Calculated properties

## Nb2CuC MAX phase, W dopant on a Nb site (WNb), 1 out of 16
SOGGA results
density of states within about 0.4 eV of the Fermi level: 0.651 states/eV per atom

## Sn2Pt3S2Se8 (space group P3m1), Br dopant on a S site (BrS) (next to 3 Pt), 1 out of 6
HSE12 results
remark: doubtful: a missing or small moment may come from starting with too little spin, or none
density of states within about 0.4 eV of the Fermi level: 0.148 states/eV per atom

## Co5Si3 (space group P63/mcm), Fe substituting for Co (8-fold site), 1 in 20
r2SCAN results
remark: doubtful: the cells may be in different spin or electronic states, so their differences needn't come from the stated change
lattice constant a: 6.588 Å
lattice constant c: 4.659 Å
mean distance from the doped site to its 8 nearest neighbours: 2.347 Å
change in volume per atom: 0.103 %

## WMoSe2Te2 (space group Pmm2), Sb dopant on a Te site (SbTe) (next to 3 W), 1 out of 8
LDA results
remark: doubtful: it includes the strain energy of another functional's geometry
substitution energy: 1.26 eV

## indium gallium telluride In3Ga2Te5 (space group I4/mmm), (110) slab, 12.1 Å slab
HSE12 results
work function: 4.56 eV

## Sc3Ir2Zn (space group P4/mmm), (110) surface, 9.0 Å film
r2SCAN results
work function: 3.94 eV

## barium hafnium phosphide BaHfP2 (space group R-3m)
LDA results
remark: doubtful: it includes the strain energy of another functional's geometry
energy of formation: -1.16 eV per atom

## Nb2CSe2 (space group R-3m)
rVV10 results
lowest optical phonon at the zone centre (negative if imaginary): 102.8 cm⁻¹